Calculated properties

| formula | space group | method | result |
|---|---|---|---|
| Al4IrPtSc2 | #38 | r2SCAN meta-GGA | unscreened plasma energy of free electrons 4.15 eV; least unscreened plasma energy over polarisations 3.60 eV; lowest plasmon 16.90 eV; plasmonic quality −ε1/ε2 at 633 nm 0.14; sunlight absorbed by an opaque piece 43 %; daylight through a 10 nm film 28 % |
| Cu2SeCl2 | C2/c | r2SCAN meta-GGA | unscreened plasma energy of free electrons 2.25 eV; least unscreened plasma energy over polarisations 1.32 eV; lowest plasmon 20.47 eV; plasmonic quality −ε1/ε2 at 633 nm 0.10; sunlight absorbed by an opaque piece 63 %; daylight through a 10 nm film 62 % |
| CuNiSc2 | #123 | r2SCAN meta-GGA | unscreened plasma energy of free electrons 5.95 eV; lowest plasmon 13.30 eV; plasmonic quality −ε1/ε2 at 633 nm 0.04; sunlight absorbed by an opaque piece 40 %; daylight through a 10 nm film 45 %; width of hyperbolic range 0.00 eV |
| RhScSn4 | #140 | r2SCAN meta-GGA | unscreened plasma energy of free electrons 2.98 eV; least unscreened plasma energy over polarisations 2.92 eV; lowest plasmon 14.83 eV; sunlight absorbed by an opaque piece 41 %; daylight through a 10 nm film 21 %; width of hyperbolic range 0.00 eV |
| RhRuScTi | #99 | r2SCAN meta-GGA | unscreened plasma energy of free electrons 2.98 eV; least unscreened plasma energy over polarisations 2.72 eV; lowest plasmon 10.77 eV; sunlight absorbed by an opaque piece 44 %; daylight through a 10 nm film 22 %; width of hyperbolic range 0.00 eV |
| Ag2AuBa | #166 | r2SCAN meta-GGA | unscreened plasma energy of free electrons 4.61 eV; least unscreened plasma energy over polarisations 3.05 eV; lowest plasmon 7.04 eV; plasmonic quality −ε1/ε2 at 633 nm 0.88; sunlight absorbed by an opaque piece 39 %; daylight through a 10 nm film 52 % |
| SbSn5 | #191 | r2SCAN meta-GGA | unscreened plasma energy of free electrons 9.07 eV; least unscreened plasma energy over polarisations 8.26 eV; lowest plasmon 13.73 eV; plasmonic quality −ε1/ε2 at 633 nm 0.93; sunlight absorbed by an opaque piece 14 %; daylight through a 10 nm film 11 % |
| PtRuY4 | #15 | r2SCAN meta-GGA | unscreened plasma energy of free electrons 2.12 eV; least unscreened plasma energy over polarisations 1.62 eV; lowest plasmon 12.01 eV; sunlight absorbed by an opaque piece 46 %; daylight through a 10 nm film 30 %; width of hyperbolic range 0.00 eV |
| FeRhTi2 | #123 | r2SCAN meta-GGA | unscreened plasma energy of free electrons 4.36 eV; least unscreened plasma energy over polarisations 4.21 eV; lowest plasmon 13.00 eV; sunlight absorbed by an opaque piece 43 %; daylight through a 10 nm film 23 %; width of hyperbolic range 0.00 eV |
| Rh2Zn5 | #166 | r2SCAN meta-GGA | unscreened plasma energy of free electrons 5.61 eV; least unscreened plasma energy over polarisations 4.53 eV; lowest plasmon 13.88 eV; plasmonic quality −ε1/ε2 at 633 nm 0.38; sunlight absorbed by an opaque piece 41 %; daylight through a 10 nm film 32 % |
| BaGa4Pt | #63 | r2SCAN meta-GGA | unscreened plasma energy of free electrons 4.51 eV; least unscreened plasma energy over polarisations 3.35 eV; lowest plasmon 12.48 eV; plasmonic quality −ε1/ε2 at 633 nm 0.72; sunlight absorbed by an opaque piece 30 %; daylight through a 10 nm film 24 % |
| PtTa4Zr9 | #194 | r2SCAN meta-GGA | unscreened plasma energy of free electrons 1.86 eV; least unscreened plasma energy over polarisations 1.61 eV; lowest plasmon 17.54 eV; plasmonic quality −ε1/ε2 at 633 nm 0.25; sunlight absorbed by an opaque piece 36 %; daylight through a 10 nm film 23 % |